DFT results

compound & system & method & remark & ⟨τph-def⁻¹⟩ at 2 THz (mass difference only) [ns⁻¹] & ⟨τph-def⁻¹⟩ at 3 THz (mass difference only) [ns⁻¹] & ⟨τph-def⁻¹⟩ at 4 THz (mass difference only) [ns⁻¹] & ⟨τph-def⁻¹⟩ at 6 THz (mass difference only) [ns⁻¹] & ⟨τph-def⁻¹⟩ at 8 THz (mass difference only) [ns⁻¹] & ⟨τph-def⁻¹⟩ at 12 THz (mass difference only) [ns⁻¹] \\
\hline
3C-silicon carbide & Br substituting for C, q = +3, defect density 1×10²⁰ cm⁻³, without phonon-carrier scattering & PBEsol (partly with r²SCAN force constants) + T-matrix and Boltzmann transport & the same calculation in r2SCAN missed its lab check on dopants that give free carriers; from a small supercell, whose images affect the defect strongly & 0.53 & 3.7 & 21 & 260 & 89 & 71 \\